Calculated properties

compound & space group & system & theory & remark & result \\
\hline
La$_{9}$Ga$_{4}$ & I4/m & (101) surface, slab thickness = 9.3 Å & PBEsol & - & theoretical band gap 0.0 eV \\
Hf6Fe2CoN6 & Fmmm & - & PET-OMat-S (machine-learned potential) & - & Hill-averaged shear modulus G$_{H}$ 138.0 GPa; Young's modulus E in the Hill approximation 347.6 GPa; highest Γ-point phonon frequency of the simulation cell 608.5 cm^-1; energy of mixing ΔE$_{mix}$ (reference states: Hf$_{2}$CoN$_{2}$ and Hf$_{2}$FeN$_{2}$, both in space group I4/mmm) 1.830 meV atom⁻¹; VRH Poisson's ratio 0.259; longitudinal sound velocity v$_{l}$ (polycrystalline) 5.827 km s⁻¹ \\
SrZrGe$_{2}$O$_{7}$ & C2 & nitrogen-on-oxygen substitution ($\mathrm{N_{O}}$) (site 3 of 4), 1-in-21 replacement & HSE06 & - & a-axis length 7.202 angstrom; unit-cell parameter b 8.960 angstrom; cell length c 4.873 angstrom; mean nearest-neighbor distance d$_{NN}$ of the dopant site 1.815 angstrom; change in average atomic volume 0.752 % \\
Ru$_{6}$CoAg & P4/mmm & gold-on-silver substitution ($\mathrm{Au_{Ag}}$), 1-in-4 replacement & r²SCAN & - & mean density of states in a window of roughly ±0.4 eV centred on E$_{F}$ 1.215 states/eV per atom \\
PdCu$_{3}$ & I4/mmm & (100) surface, slab thickness = 7.4 Å & HSE06 & doubtful: it includes the strain energy of another functional's geometry & surface formation energy 1.4 J/m^2 \\
ScHfZn2 & P4/mmm & - & HSE06 & doubtful: it includes the strain energy of another functional's geometry & formation energy from the elements -0.3 eV atom⁻¹ \\
AgCuF$_{6}$ & P312 & neutral native silver interstitial ($\mathrm{Ag_{i}}$), calculated in a cell of 24 atoms & N12 & - & total spin magnetic moment of the cell 1.004 μ_B; maximum site-projected spin moment 0.493 μ_B \\
Zr$_{2}$NbSi$_{2}$ & P4/mbm & manganese-on-niobium substitution ($\mathrm{Mn_{Nb}}$), 1-in-6 replacement & r²SCAN+rVV10 & - & mean density of states in a window of roughly ±0.4 eV centred on E$_{F}$ 0.470 states/eV per atom; spin polarization near E$_{F}$ -3.19 %; total spin magnetic moment of the cell 3.379 μ_B; maximum site-projected spin moment 3.890 μ_B \\